Simulation summary

With PBEsol, we obtain for the Rb<sub>2</sub>AsOF<sub>5</sub> (100) surface (space group I4mm, no. 107) (11.8 Å thick film) a surface energy of 0.15 J/m². Calculations on the Ge<sub>4</sub>S<sub>2</sub>SeTe (11-20) surface (space group R3m, no. 160) (7.8 Å thick film) with PET-OMat-S (machine-learned potential) yield a surface energy of 0.16 J/m². With HSE06, we obtain for the LaZrPd<sub>2</sub>Sb<sub>2</sub> (10-10) surface (space group P-3m1, no. 164) (7.9 Å thick film) (remark: doubtful: it includes the strain energy of another functional's geometry) a surface energy of 1.17 J/m². With HSE06, we obtain for the (11-20) surface of PdNiAuIn2 (space group P3m1) (4.3 Å film) (remark: doubtful: it includes the strain energy of another functional's geometry) a surface energy of 1.00 J/m². With r²SCAN+D4+SOC, we obtain for the MgCd<sub>3</sub>STe<sub>3</sub> (11-20) surface (space group P3m1, no. 156) (11.1 Å thick film) (remark: doubtful: it includes the strain energy of another functional's geometry) a surface energy of 0.28 J/m². With MACE-MPA-0 (machine-learned potential), we obtain for the HfZrGa<sub>2</sub> (110) surface (space group I4<sub>1</sub>md, no. 109) (6.8 Å thick film) a surface energy of 1.52 J/m². Calculations on the Au<sub>3</sub>Ag<sub>3</sub>In<sub>2</sub> (11-20) surface (space group P3m1, no. 156) (7.4 Å thick film) with HSE06 (remark: doubtful: it includes the strain energy of another functional's geometry) yield a surface energy of 0.56 J/m². With N12-SX, we obtain for the RbTlI<sub>2</sub> (10-10) surface (space group R-3m, no. 166) (4.3 Å thick film) (remark: doubtful: it includes the strain energy of another functional's geometry) a surface energy of 0.16 J/m².